Calculated properties

Formula	Space group	Case	expt.	Method	Result
monoclinic BaAg3Sb2	C2/m, monoclinic	-	-	r2SCAN+rVV10	density 7.63 g/cm³; energy above competing phases 28 meV/atom; cohesive energy 3.35 eV/atom; states at Fermi level 0.22 per eV per atom
tetragonal RbAg6Te2	P4/mmm, tetragonal	-	-	r2SCAN+rVV10	density 7.51 g/cm³; energy above competing phases 40 meV/atom; cohesive energy 3.01 eV/atom; states at Fermi level 0.15 per eV per atom
monoclinic Co3Pb5Si	C2/m, monoclinic	-	-	r²SCAN	density 10.25 g/cm³; energy above competing phases 393 meV/atom; cohesive energy 3.37 eV/atom; states at Fermi level 0.24 per eV per atom
trigonal NaLaCu2P2	P-3m1, trigonal	-	-	r2SCAN+rVV10	density 5.21 g/cm³; energy above competing phases -14 meV/atom; cohesive energy 4.28 eV/atom; states at Fermi level 0.11 per eV per atom
tetragonal Zr2MoN2	P4/nmm, tetragonal	-	-	r²SCAN	density 7.88 g/cm³; energy above competing phases 1 meV/atom; cohesive energy 6.87 eV/atom; states at Fermi level 0.21 per eV per atom
orthorhombic ErVO3	Pnma, orthorhombic	-	-	r2SCAN+U	density 8.05 g/cm³; energy above competing phases -36 meV/atom
L10 TiAl	-	-	TiAl (γ, P4/mmm): density = 3.83 g/cm³	revTPSS	density 3.91 g/cm³; states at Fermi level 0.86 per eV per atom
orthorhombic Ti3Rh5	Pbam, orthorhombic	-	-	r²SCAN	density 9.52 g/cm³; energy above competing phases -28 meV/atom; cohesive energy 5.99 eV/atom; states at Fermi level 0.49 per eV per atom
monoclinic Nb5Bi	C2/m, monoclinic	-	-	r²SCAN	density 9.81 g/cm³; energy above competing phases 88 meV/atom; cohesive energy 5.68 eV/atom; states at Fermi level 0.87 per eV per atom
LiLaAs	P-6m2	-	-	r2SCAN+rVV10	density 5.48 g/cm³; energy above competing phases -17 meV/atom; cohesive energy 4.21 eV/atom; states at Fermi level 0.14 per eV per atom
cubic Sc16Cu32Ga15Ge	Im-3m, cubic	-	-	r²SCAN	density 6.98 g/cm³; energy above competing phases 30 meV/atom; cohesive energy 4.08 eV/atom; states at Fermi level 0.36 per eV per atom
Co6AlGe	P4/mmm	-	-	r²SCAN	density 8.32 g/cm³; energy above competing phases 27 meV/atom; cohesive energy 4.61 eV/atom; states at Fermi level 0.39 per eV per atom
Y4N3	R-3m	no spin	-	r2SCAN+D4	density 5.46 g/cm³; states at Fermi level 0.414 per eV per atom
UGe3	C2/m	-	UGe3 (Cu3Au type, Pm-3m): density = 10.245 g/cm³ (X-ray)	r²SCAN	density 9.41 g/cm³; cohesive energy 4.47 eV/atom; states at Fermi level 0.554 per eV per atom
monoclinic CaYSbSe4	P2/m, monoclinic	-	-	r2SCAN+rVV10	density 4.80 g/cm³; energy above competing phases 35 meV/atom; cohesive energy 4.40 eV/atom
tetragonal Ca3YPt4	I4/mmm, tetragonal	-	-	r²SCAN	density 9.83 g/cm³; energy above competing phases 30 meV/atom; cohesive energy 5.18 eV/atom; states at Fermi level 0.31 per eV per atom
orthorhombic HfZrAs	Pnnm, orthorhombic	-	-	r²SCAN	density 9.56 g/cm³; energy above competing phases -14 meV/atom; cohesive energy 6.00 eV/atom; states at Fermi level 0.53 per eV per atom
Pb31FeSe32	Fmm2	-	-	r2SCAN+rVV10	density 8.13 g/cm³; energy above competing phases 16 meV/atom; cohesive energy 3.58 eV/atom; states at Fermi level 0.00 per eV per atom
tetragonal TiMnGa2	P4/mmm, tetragonal	-	-	r²SCAN	density 6.75 g/cm³; energy above competing phases -12 meV/atom; cohesive energy 3.80 eV/atom; states at Fermi level 0.52 per eV per atom
CaCu5-type GdFe5	P6/mmm	-	-	r²SCAN	density 7.98 g/cm³; energy above competing phases 9 meV/atom; cohesive energy 4.55 eV/atom; states at Fermi level 0.72 per eV per atom
orthorhombic Sr3GaGe3	Imm2, orthorhombic	-	-	r²SCAN	density 4.79 g/cm³; energy above competing phases 20 meV/atom; cohesive energy 3.50 eV/atom; states at Fermi level 0.38 per eV per atom
tetragonal NaGaGeSe4	I-4, tetragonal	-	-	r2SCAN+rVV10	density 4.30 g/cm³; energy above competing phases 15 meV/atom; cohesive energy 3.42 eV/atom
rhombohedral Mg2Co3Si	R-3m, rhombohedral	-	-	GGA-PBEsol	density 5.50 g/cm³; energy above competing phases 21 meV/atom; states at Fermi level 1.12 per eV per atom
monoclinic PbZrO4	P2/c, monoclinic	-	-	GGA-PBEsol	density 7.66 g/cm³; energy above competing phases 44 meV/atom